## Sr2CaBiN [P4/mmm]
r2SCAN+rVV10 shifted to the HSE06 gap results
computed optical absorption onset relative to Eg: 0.05 eV
direct absorption edge (α = 10 μm⁻¹): 2.03 eV
direct absorption coefficient at 589 nm: 12 per μm
ideal solar conversion efficiency of a 0.5 micron thick PV cell without phonon-assisted absorption: 19.4 %

## LaBiS3 [P21/m]
r2SCAN shifted to the HSE06 gap + spin-orbit coupling results
computed optical absorption onset relative to Eg: 0.03 eV
direct absorption edge (α = 10 μm⁻¹): 2.18 eV
direct absorption coefficient at 589 nm: 7.3 per μm
ideal solar conversion efficiency of a 0.5 micron thick PV cell without phonon-assisted absorption: 31.7 %

## Ba₄P₂O [I4/mmm]
r2SCAN+rVV10 shifted to the HSE06 gap results
computed optical absorption onset relative to Eg: 0.03 eV
direct absorption edge (α = 10 μm⁻¹): 2.45 eV
direct absorption coefficient at 589 nm: 7.6 per μm
ideal solar conversion efficiency of a 0.5 micron thick PV cell without phonon-assisted absorption: 31.4 %

## radium cerium manganese sulfide RaCe₂MnS₅ [I4/mcm]
r2SCAN shifted to the HSE06 gap results
computed optical absorption onset relative to Eg: 0.18 eV
direct absorption edge (α = 10 μm⁻¹): 3.98 eV
direct absorption coefficient at 589 nm: 0.00 per μm
ideal solar conversion efficiency of a 0.5 micron thick PV cell without phonon-assisted absorption: 13.0 %

## C13H11NO4 [P-1]
r2SCAN+rVV10 shifted to the HSE06 gap results
computed optical absorption onset relative to Eg: 0.05 eV
direct absorption edge (α = 10 μm⁻¹): 2.99 eV
direct absorption coefficient at 589 nm: 0.00 per μm
ideal solar conversion efficiency of a 0.5 micron thick PV cell without phonon-assisted absorption: 4.2 %

## scandium indium sulfide ScInS₂ [P6₃/mmc]
r2SCAN shifted to the HSE06 gap results
computed optical absorption onset relative to Eg: 1.60 eV
direct absorption edge (α = 10 μm⁻¹): 2.68 eV
direct absorption coefficient at 589 nm: 0.00 per μm
ideal solar conversion efficiency of a 0.5 micron thick PV cell without phonon-assisted absorption: 3.4 %

## Ba₄Te₃F₂ [C2/m]
r2SCAN+rVV10 shifted to the HSE06 gap results
computed optical absorption onset relative to Eg: 0.21 eV
direct absorption edge (α = 10 μm⁻¹): 2.98 eV
direct absorption coefficient at 589 nm: 0.00 per μm
ideal solar conversion efficiency of a 0.5 micron thick PV cell without phonon-assisted absorption: 9.1 %

## LiEuPS4 [I41/acd]
r2SCAN shifted to the HSE06 gap results
computed optical absorption onset relative to Eg: 0.05 eV
direct absorption edge (α = 10 μm⁻¹): 2.87 eV
direct absorption coefficient at 589 nm: 0.00 per μm
ideal solar conversion efficiency of a 0.5 micron thick PV cell without phonon-assisted absorption: 11.1 %

## Sr5Bi2Sb2 [Cmce]
r2SCAN+rVV10 shifted to the HSE06 gap results
computed optical absorption onset relative to Eg: 0.47 eV
direct absorption edge (α = 10 μm⁻¹): 2.19 eV
direct absorption coefficient at 589 nm: 7.1 per μm
ideal solar conversion efficiency of a 0.5 micron thick PV cell without phonon-assisted absorption: 4.2 %

## lithium neptunium molybdenum oxide LiNp₂MoO₈ [Cmmm]
r2SCAN shifted to the HSE06 gap results
computed optical absorption onset relative to Eg: 0.00 eV
direct absorption edge (α = 10 μm⁻¹): 1.28 eV
direct absorption coefficient at 589 nm: 8.1 per μm
ideal solar conversion efficiency of a 0.5 micron thick PV cell without phonon-assisted absorption: 32.4 %

## LiGeSe2 [P-1]
r2SCAN shifted to the HSE06 gap results
computed optical absorption onset relative to Eg: 0.32 eV
direct absorption edge (α = 10 μm⁻¹): 2.87 eV
direct absorption coefficient at 589 nm: 0.00 per μm
ideal solar conversion efficiency of a 0.5 micron thick PV cell without phonon-assisted absorption: 15.0 %

## Fe₃Li₄TeO₁₂ [P2]
r2SCAN+U shifted to the HSE06 gap results
computed optical absorption onset relative to Eg: 0.03 eV
direct absorption edge (α = 10 μm⁻¹): 1.75 eV
direct absorption coefficient at 589 nm: 4.8 per μm
ideal solar conversion efficiency of a 0.5 micron thick PV cell without phonon-assisted absorption: 29.2 %

## Al₂SbAs [I-42d]
r2SCAN+rVV10 shifted to the HSE06 gap results
computed optical absorption onset relative to Eg: 0.81 eV
direct absorption edge (α = 10 μm⁻¹): 3.07 eV
direct absorption coefficient at 589 nm: 0.00 per μm
ideal solar conversion efficiency of a 0.5 micron thick PV cell without phonon-assisted absorption: 6.5 %

## Cs3LiPu2S6 [C2/m]
r2SCAN+rVV10 shifted to the HSE06 gap results
computed optical absorption onset relative to Eg: 0.18 eV
direct absorption edge (α = 10 μm⁻¹): 2.07 eV
direct absorption coefficient at 589 nm: 11 per μm
ideal solar conversion efficiency of a 0.5 micron thick PV cell without phonon-assisted absorption: 22.0 %

## TaOAt₂ [C2/m]
r2SCAN+rVV10 shifted to the HSE06 gap results
computed optical absorption onset relative to Eg: 0.18 eV
direct absorption edge (α = 10 μm⁻¹): 2.62 eV
direct absorption coefficient at 589 nm: 7.6 per μm
ideal solar conversion efficiency of a 0.5 micron thick PV cell without phonon-assisted absorption: 26.1 %

## cesium lithium iridium oxide CsLi₆IrO₆ [R-3m]
r2SCAN shifted to the HSE06 gap results
computed optical absorption onset relative to Eg: 0.00 eV
direct absorption edge (α = 10 μm⁻¹): 1.68 eV

## Li₂CrP₂O₈ [Cc]
r2SCAN+U shifted to the HSE06 gap results
computed optical absorption onset relative to Eg: 0.04 eV
direct absorption edge (α = 10 μm⁻¹): 2.51 eV
direct absorption coefficient at 589 nm: 6.3 per μm
ideal solar conversion efficiency of a 0.5 micron thick PV cell without phonon-assisted absorption: 24.2 %

## C₆H₁₆Br₄N₂Pb [P2₁/c]
r2SCAN shifted to the HSE06 gap + spin-orbit coupling results
computed optical absorption onset relative to Eg: 0.00 eV
direct absorption edge (α = 10 μm⁻¹): 3.53 eV
direct absorption coefficient at 589 nm: 0.00 per μm
ideal solar conversion efficiency of a 0.5 micron thick PV cell without phonon-assisted absorption: 10.8 %

## barium magnesium uranium sulfide Ba₂MgUS₆ [P2₁/c]
r2SCAN+rVV10 shifted to the HSE06 gap results
computed optical absorption onset relative to Eg: 0.45 eV
direct absorption edge (α = 10 μm⁻¹): 2.59 eV
direct absorption coefficient at 589 nm: 0.00 per μm
ideal solar conversion efficiency of a 0.5 micron thick PV cell without phonon-assisted absorption: 13.0 %

## rubidium palladium sulfide RbPd₂S₃ [R-3m]
r2SCAN shifted to the HSE06 gap results
computed optical absorption onset relative to Eg: 0.03 eV
direct absorption edge (α = 10 μm⁻¹): 2.07 eV
direct absorption coefficient at 589 nm: 15 per μm
ideal solar conversion efficiency of a 0.5 micron thick PV cell without phonon-assisted absorption: 25.1 %

## Ga₃ZnON₃ [P1]
r2SCAN shifted to the HSE06 gap results
computed optical absorption onset relative to Eg: 0.39 eV
direct absorption edge (α = 10 μm⁻¹): 4.11 eV
direct absorption coefficient at 589 nm: 1.8 per μm
ideal solar conversion efficiency of a 0.5 micron thick PV cell without phonon-assisted absorption: 22.8 %

## potassium tungsten chloride K₂WCl₆ [C2/m]
r2SCAN+U+rVV10 shifted to the HSE06 gap results
computed optical absorption onset relative to Eg: 0.22 eV
direct absorption edge (α = 10 μm⁻¹): 2.90 eV
direct absorption coefficient at 589 nm: 0.00 per μm
ideal solar conversion efficiency of a 0.5 micron thick PV cell without phonon-assisted absorption: 9.5 %

## Cs₅P₅Se₁₂ [P-4]
r2SCAN+rVV10 shifted to the HSE06 gap results
computed optical absorption onset relative to Eg: 0.30 eV
direct absorption edge (α = 10 μm⁻¹): 2.83 eV
direct absorption coefficient at 589 nm: 0.00 per μm
ideal solar conversion efficiency of a 0.5 micron thick PV cell without phonon-assisted absorption: 11.1 %

## aluminum americium telluride Al₂AmTe₄ [P4/nbm]
r2SCAN+rVV10 shifted to the HSE06 gap results
computed optical absorption onset relative to Eg: 0.54 eV
direct absorption edge (α = 10 μm⁻¹): 3.73 eV
direct absorption coefficient at 589 nm: 6.8 per μm
ideal solar conversion efficiency of a 0.5 micron thick PV cell without phonon-assisted absorption: 19.1 %